Within DFT (PBEsol), CuNiPd2Sn4 [C2/m, monoclinic] (+1.2% [001] uniaxial strain) is found to have a density of states within about 0.2 eV of the Fermi level of 0.465 states/eV per atom, an energy relative to the unstrained cell of 0.534 meV/atom and a uniaxial stress, positive in tension of 0.771 GPa.
NbWCo4 [F-43m] was studied in DFT (PBEsol), where its density of states within about 0.2 eV of the Fermi level equals 1.690 states/eV per atom, its spin polarisation near the Fermi level equals -7.24 % and its largest spin moment on one atom equals 0.198 μB.